First-principles data

- GeSi2C2Sn (P63mc), neutral Ge vacancy, 36-atom cell, from the pure elements: DFT (PBEsol) formation energy E_f 0.00 eV
- GaAl5Sb6 (R3), neutral antimony antisite on the aluminum site (site 2 of 3), 48-atom cell: r2SCAN meta-GGA computed largest spacing between adjacent energy levels near the Fermi level 0.497 eV, computed gap between the highest occupied and lowest unoccupied levels 0.497 eV
- Zr3Ta3Al2C4 (P3m1), Zn substituting for Al (next to 6 Al, 3 Ta and 3 Zr), 1 in 6: r2SCAN+SOC substitution energy E_sub 0.73 eV
- Mg2CdZn4O7 (R3m), neutral zinc vacancy (site 1 of 4), 42-atom cell: r2SCAN meta-GGA total spin magnetic moment of the cell 2 Bohr magnetons, largest atomic spin magnetic moment 0.414 Bohr magnetons
- W4Mo2C3 (Cm), neutral carbon vacancy (site 1 of 2), 27-atom cell, from the pure elements: r2SCAN meta-GGA formation energy E_f 0.69 eV
- SiGe (Fmmm): r2SCAN+SOC computed direct band gap 0.349 eV
- Y3Sc3RhSi2 (P-62m): optPBE-vdW E_form -0.68 eV per atom
- In3Ga2As2Sb3 (I-4m2), (100) surface plane, 8.7 Å film: DFT (PBEsol) computed direct band gap 0.330 eV
- La2Co2PbGe3Si2 (C2): HSE06 hybrid DFT computed energy band gap 0.00 eV
- SrAu5Ga (I-4m2), (100) surface plane, 7.1 Å film: r2SCAN meta-GGA work function φ 4.46 eV
- MoIrO6 (P4/mnc), Pt substituting for Ir, 1 in 4: DFT (PBEsol) (remark: doubtful) substitution energy E_sub 2.12 eV
- Zr3Rh2AuAl3 (P-62m), (10-10) surface plane, 6.3 Å film: r2SCAN+SOC work function φ 3.93 eV
- ScClI2 (C2/m): r2SCAN+D3(BJ) directionally averaged hole effective mass (harmonic mean) 0.835 m0
- Ba3SrPt3 (R-3), neutral strontium interstitial, 28-atom cell: DFT-LDA electronic DOS in a window of about ±0.4 eV centered on the Fermi energy 0.467 states/eV per atom
- Cd4HgS3Te2 (Cm), (010) surface, 6.5 Å film: DFT (PBEsol) electron affinity χ 4.02 eV
- Mg2TiAu3 (P4/mmm), (110) surface plane, 6.7 Å film: DFT (PBEsol) (remark: doubtful) spin polarisation near the Fermi level -3.31 %